First-principles data

Crystal; Space group; Method; Result; experimental value
Mn3Co2As5; R-3m; DFT (r2SCAN); "calculated density 6.84 g/cm^3; ΔE vs. competing phases 17 meV per atom; cohesive energy (E_coh) 3.69 eV per atom; Fermi-level density of states 0.28 per eV per atom"; -
hexagonal Ba₇(BO₃)₃(PO₄)Te; #186; DFT (r2SCAN); "calculated density 5.31 g/cm^3; ΔE vs. competing phases 43 meV per atom; cohesive energy (E_coh) 5.96 eV per atom"; -
trigonal Y₂ZrN₃; #164; DFT (r2SCAN); "calculated density 6.33 g/cm^3; ΔE vs. competing phases 6 meV per atom; cohesive energy (E_coh) 6.69 eV per atom; Fermi-level density of states 0.18 per eV per atom"; -
trigonal B₂CN₂; #156; DFT (r2SCAN); "calculated density 3.50 g/cm^3; ΔE vs. competing phases 119 meV per atom; cohesive energy (E_coh) 6.90 eV per atom"; -
tetragonal Na₄Pd₃Ge₄; #128; r2SCAN+rVV10; "calculated density 5.52 g/cm^3; ΔE vs. competing phases 222 meV per atom; cohesive energy (E_coh) 3.22 eV per atom; Fermi-level density of states 0.31 per eV per atom"; -
rhombohedral Ag₁₄Sb₁₂O₃₇; #146; DFT (r2SCAN); "calculated density 7.01 g/cm^3; ΔE vs. competing phases 32 meV per atom; cohesive energy (E_coh) 3.86 eV per atom"; -
monoclinic BaInI₃; #14; DFT (r2SCAN); "calculated density 4.71 g/cm^3; ΔE vs. competing phases 30 meV per atom; cohesive energy (E_coh) 3.08 eV per atom"; -
β1-Ni₃Si; -; DFT (r2SCAN); "calculated density 8.17 g/cm^3; ΔE vs. competing phases -20 meV per atom; cohesive energy (E_coh) 5.08 eV per atom; Fermi-level density of states 0.51 per eV per atom"; density = 7.91 g/cm³ (X-ray)
Sc2Ti3CN4; I4/mmm; DFT (r2SCAN); "calculated density 4.85 g/cm^3; ΔE vs. competing phases 16 meV per atom; cohesive energy (E_coh) 6.74 eV per atom; Fermi-level density of states 0.21 per eV per atom"; -
trigonal La₄Pt₆O₁₉; #164; DFT (r2SCAN); "calculated density 8.35 g/cm^3; ΔE vs. competing phases 160 meV per atom; cohesive energy (E_coh) 5.20 eV per atom; Fermi-level density of states 0.19 per eV per atom"; -
cubic LuPt₇; #225; DFT (r2SCAN); "calculated density 20.02 g/cm^3; ΔE vs. competing phases 21 meV per atom; cohesive energy (E_coh) 6.05 eV per atom; Fermi-level density of states 1.10 per eV per atom"; -
monoclinic Be₂Si₂As₃P; #5; r2SCAN+rVV10; "calculated density 3.76 g/cm^3; ΔE vs. competing phases 3 meV per atom; cohesive energy (E_coh) 4.10 eV per atom"; -
orthorhombic CsSc₂Zr₁₄Ga₄Si₁₀Sb₂; #65; DFT (r2SCAN); "calculated density 5.85 g/cm^3; ΔE vs. competing phases 25 meV per atom; cohesive energy (E_coh) 5.50 eV per atom; Fermi-level density of states 0.48 per eV per atom"; -
tetragonal Ba₂ScZrSn₂; #115; r2SCAN+rVV10; "calculated density 5.35 g/cm^3; ΔE vs. competing phases 102 meV per atom; cohesive energy (E_coh) 4.22 eV per atom; Fermi-level density of states 0.42 per eV per atom"; -
orthorhombic TaCoB₂; #62; DFT (r2SCAN); "calculated density 11.56 g/cm^3; ΔE vs. competing phases 18 meV per atom; cohesive energy (E_coh) 6.88 eV per atom; Fermi-level density of states 0.33 per eV per atom"; -
α-Hg; R-3m; r2SCAN+rVV10; "calculated density 13.37 g/cm^3; cohesive energy (E_coh) 0.74 eV per atom; Fermi-level density of states 0.293 per eV per atom"; density = 14.24 g/cm³ (rhombohedral), cohesive energy = 62 kJ/mol (solid, sublimation energy)
trigonal NbIr₃Au₂; #164; DFT (r2SCAN); "calculated density 18.74 g/cm^3; ΔE vs. competing phases 127 meV per atom; cohesive energy (E_coh) 6.11 eV per atom; Fermi-level density of states 0.28 per eV per atom"; -
rhombohedral NiSnF₆; #148; DFT (r2SCAN); "calculated density 4.70 g/cm^3; ΔE vs. competing phases -69 meV per atom; cohesive energy (E_coh) 4.20 eV per atom"; -
tetragonal Pt₈Cu; #139; DFT (r2SCAN); "calculated density 20.09 g/cm^3; ΔE vs. competing phases 15 meV per atom; cohesive energy (E_coh) 5.54 eV per atom; Fermi-level density of states 1.07 per eV per atom"; -
Pt3Sn; P63/mmc; DFT (r2SCAN); "calculated density 17.90 g/cm^3; ΔE vs. competing phases 51 meV per atom; cohesive energy (E_coh) 5.42 eV per atom; Fermi-level density of states 0.53 per eV per atom"; -
CoTi7O16; P21/m; DFT (r2SCAN); "calculated density 4.03 g/cm^3; cohesive energy (E_coh) 6.44 eV per atom"; -
ErAl3Ge3; R-3; DFT (r2SCAN); "calculated density 5.14 g/cm^3; ΔE vs. competing phases -11 meV per atom; Fermi-level density of states 0.11 per eV per atom"; -
monoclinic BaThCuZnSi₂; #11; DFT (r2SCAN); "calculated density 6.60 g/cm^3; ΔE vs. competing phases 23 meV per atom; cohesive energy (E_coh) 4.34 eV per atom; Fermi-level density of states 0.55 per eV per atom"; -
cubic CaNi₇Pt₄₈Zn₇Sn; #216; DFT (r2SCAN); "calculated density 18.19 g/cm^3; ΔE vs. competing phases 34 meV per atom; cohesive energy (E_coh) 5.27 eV per atom; Fermi-level density of states 0.92 per eV per atom"; -
orthorhombic PtSi₂₃O₄₈; #65; r2SCAN0; "calculated density 4.79 g/cm^3; ΔE vs. competing phases 145 meV per atom"; -
monoclinic Cs₂WO₄; #5; r2SCAN+rVV10; "calculated density 5.32 g/cm^3; cohesive energy (E_coh) 5.42 eV per atom"; -
monoclinic NaGdAg₃Ir₃(SO₄)₈; #5; DFT (r2SCAN); "calculated density 5.07 g/cm^3; ΔE vs. competing phases 31 meV per atom; cohesive energy (E_coh) 4.45 eV per atom"; -
cubic Ra₃Ba₁₃O₁₆; #229; DFT (r2SCAN); "calculated density 6.49 g/cm^3; ΔE vs. competing phases 6 meV per atom; cohesive energy (E_coh) 5.10 eV per atom"; -
orthorhombic Ac₄Ni₃Ir; #25; DFT (r2SCAN); "calculated density 10.33 g/cm^3; ΔE vs. competing phases 63 meV per atom; cohesive energy (E_coh) 4.72 eV per atom; Fermi-level density of states 0.68 per eV per atom"; -
orthorhombic K₂MgS₂; #72; r2SCAN+rVV10; "calculated density 2.04 g/cm^3; cohesive energy (E_coh) 3.49 eV per atom"; -
tetragonal TiV₄HgCd₂; #129; DFT (r2SCAN); "calculated density 8.15 g/cm^3; ΔE vs. competing phases 46 meV per atom; cohesive energy (E_coh) 3.23 eV per atom; Fermi-level density of states 1.02 per eV per atom"; -
trigonal K₂Na₄BaSr₂O₆; #164; r2SCAN+rVV10; "calculated density 3.77 g/cm^3; cohesive energy (E_coh) 3.91 eV per atom"; -